Simulation summary

As measured, Kr (solid, Fm-3m) at ambient pressure has a band gap of 11.6 eV (single crystal). r²SCAN+D3(BJ) gives Kr [Fm-3m] (at 8 GPa) a calculated E_gap of 8.70 eV. r²SCAN gives In3Pt4Y2 [P-3m1] a calculated density of 11.71 g/cm^3, an average nearest-neighbor distance of 2.768 Å, a lattice parameter along the a axis of 4.660 Å, a lattice parameter c of 9.818 Å and a d_avg (Pt site to first-shell neighbours) of 3.091 Å. PET-OMAD-S (machine-learned potential) gives AgZn5 [F-43m] a heat of formation of -0.01 eV atom⁻¹. r²SCAN predicts that IrLiSnTi [F-43m] (on the lattice of LiHfIrSn) has a compression modulus of 110 GPa. HSE06 predicts that K4TlInCl6 [C2/m] (+1.5% biaxial strain in the (010) plane) has a distance from Cl to its farthest first-shell neighbor of 3.253 Å and a strain component in the direction normal to (010) of -1.268 %. PBEsol predicts that Nb11Ti [Cmmm] (-2% uniaxial strain along [100]) has a cell volume per atom of 17.4 Å3/atom. PET-OMat-S (machine-learned potential) predicts that CFe2P2Sr2 [C2/m] has a heat of formation of -0.65 eV atom⁻¹. MACE-MPA-0 (machine-learned potential) gives Ag3V [I4/mmm] (remark: not the ground state) a cell volume per atom of 17.5 Å3/atom.